{"compound": "InGeGaTe3", "space_group": "P3m1", "system": "neutral Te interstitial, 24-atom cell", "method": "DFT-r2SCAN", "density of states within about 0.4 eV of the Fermi energy [states/eV per atom]": 0.342}
{"compound": "CdGa4Bi4S (cadmium gallium bismuth sulfide)", "space_group": "Cm", "system": "neutral bismuth vacancy (V_Bi) (site 3 of 4), 30-atom cell", "method": "DFT (LDA)", "remark": "doubtful", "net spin magnetization integrated over the cell [μ_B]": 0.005, "largest local spin magnetic moment μ_spin [μ_B]": 0.001}
{"compound": "Ca2CrN3 (calcium chromium nitride)", "space_group": "P-1", "system": "(100) surface plane, 14.1 Å film", "method": "HISS", "VBM depth below vacuum [eV]": 3.48}
{"compound": "Ti2TaMoSi4 (titanium tantalum molybdenum silicide)", "space_group": "Pmm2", "system": "neutral antisite molybdenum on the titanium sublattice (Mo_Ti) (next to 4 Mo, 6 Si and 2 Ti), 32-atom cell, from the pure elements", "method": "DFT-PBEsol", "energy of formation [eV]": 0.89}
{"compound": "Fr2NaInF6 (francium sodium indium fluoride)", "space_group": "Fm-3m", "system": "(110) surface plane, 12.7 Å film", "method": "DFT-r2SCAN", "E_vac − E_CBM [eV]": 2.25}
{"compound": "intermetallic Sr2Pt4Ga3Sn", "space_group": "P-4m2", "system": "cadmium-for-tin substitution (Cd_Sn), 1 in 4", "method": "DFT-PBEsol", "density of states within about 0.4 eV of the Fermi energy [states/eV per atom]": 0.501}
{"compound": "YRhPtSi2 (yttrium rhodium platinum silicide)", "space_group": "P4/nmm", "system": "neutral yttrium vacancy (V_Y), 40-atom cell, from the pure elements", "method": "DFT-r2SCAN", "energy of formation [eV]": 4.38}
{"compound": "Hf3Cu", "space_group": "P4/mmm", "system": "(110) surface, 4.4 Å film", "method": "DFT-PBEsol", "density of states within about 0.2 eV of the Fermi energy [states/eV per atom]": 1.058}
{"compound": "ScRhCu2", "space_group": "P4/mmm", "system": "neutral Rh vacancy, 32-atom cell", "method": "r2SCAN+SOC", "density of states within about 0.4 eV of the Fermi energy [states/eV per atom]": 0.337}
{"compound": "Se3 Te5 V9", "space_group": "P1", "method": "DFT-r2SCAN", "remark": "doubtful: it includes the strain energy of another functional's geometry", "energy of mixing ΔE_mix (reference states: V9Se8 and V9Te8, both in space group P1) [meV per atom]": 17.57}
{"compound": "CdHgSe2 (cadmium mercury selenide)", "space_group": "I-42d", "system": "neutral mercury vacancy (V_Hg), 32-atom cell, from the pure elements", "method": "DFT-r2SCAN", "energy of formation [eV]": 2.52}
{"compound": "intermetallic InAlBi2", "space_group": "I-42d", "system": "(110) surface plane, 9.3 Å film", "method": "LAK", "remark": "doubtful: it includes the strain energy of another functional's geometry", "surface energy [J m-2]": 0.36}
{"compound": "intermetallic TiNiCu2", "space_group": "P4/nmm", "method": "TM", "density of states within about 0.2 eV of the Fermi energy [states/eV per atom]": 0.473}
{"compound": "intermetallic ZrNbSn", "space_group": "I4/mmm", "method": "DFT-HSE06", "density of states within about 0.2 eV of the Fermi energy [states/eV per atom]": 0.416}
{"compound": "As2 In7 Sb5", "space_group": "C2/m", "system": "tin-for-arsenic substitution (Sn_As), 1 in 6", "method": "DFT-r2SCAN", "remark": "doubtful", "ΔE_sub [eV]": 0.63}
{"compound": "AuInSb (gold indium antimonide)", "space_group": "P3m1", "system": "(11-20) surface plane, 10.1 Å film", "method": "SOGGA", "density of states within about 0.2 eV of the Fermi energy [states/eV per atom]": 0.516}
{"compound": "Mg3PdZn", "system": "(110) film, about 9 Å thick (on the ordered crystal's own axes)", "method": "DFT (LDA)", "electron work function [eV]": 3.11}
{"compound": "KNaGdTaO5", "space_group": "P4/nmm", "system": "(100) surface, 5.6 Å film", "method": "DFT-HSE06", "E_vac − E_CBM [eV]": 1.81}
{"compound": "BaAu2GaAl", "space_group": "I-4m2", "system": "neutral H interstitial, 25-atom cell", "method": "r2SCAN+SOC", "density of states within about 0.4 eV of the Fermi energy [states/eV per atom]": 0.463}
{"compound": "intermetallic Co13Pt3", "space_group": "P-6m2", "system": "gallium-for-platinum substitution (Ga_Pt) (site 1 of 2), 1 in 9", "method": "BEEF-vdW", "density of states within about 0.4 eV of the Fermi energy [states/eV per atom]": 1.005, "spin polarization near the Fermi level [%]": -65.00, "net spin magnetization integrated over the cell [μ_B]": 67.14, "largest local spin magnetic moment μ_spin [μ_B]": 1.720}
{"compound": "Ti6TaIn5", "space_group": "Cmmm", "system": "(010) surface, 6.6 Å film", "method": "vdW-DF2", "electron work function [eV]": 4.08}
{"compound": "Al1 As2 B7 P6", "space_group": "P3m1", "method": "MS1", "density of states within about 0.4 eV of the Fermi energy [states/eV per atom]": 0.132}
{"compound": "YbNi2Ge2 (ytterbium nickel germanide)", "space_group": "I4/mmm", "system": "(100) surface plane, 6.0 Å film", "method": "TASK", "remark": "doubtful", "density of states within about 0.2 eV of the Fermi energy [states/eV per atom]": 0.449}
{"compound": "Se1 Te7 Ti1 Zr3", "space_group": "P3m1", "system": "phosphorus-for-tellurium substitution (P_Te) (site 6 of 7), 1 in 21", "method": "DFT-PBEsol", "density of states within about 0.4 eV of the Fermi energy [states/eV per atom]": 0.428}